Calculated properties

## monoclinic Ta$_{4}$Pd$_{3}$Au in Pm, +1% biaxial strain in the (100) plane
HSE06 results
volume: 17 Å³/atom